## Si(100) 2×1 with both atoms of every dimer bearing one H, etch step H2O2(g) → H2O (near the surface, with no covalent bond to it) + O (on its neighbour Si and the site's own Si), with the surface's Si-Si (the named bond) parted (the first reaction of H2O2 near the Si-Si back bond of (*Si)2(*SiH)SiF), 1.18 nm² slab cell
transition-state theory on RPBE//r²SCAN+rVV10 results
remark: r2SCAN+rVV10 missed its lab check on barriers; another bond may react more easily
log10 r (r in s⁻¹ per free site) from the gas phase at 1 Torr, 25 °C: -12.2
log10 r (r in s⁻¹ per free site) from the gas phase at 1 Torr, 250 °C: -6.2
log10 r (r in s⁻¹ per free site) from the gas phase at 1 Torr, 600 °C: -2.8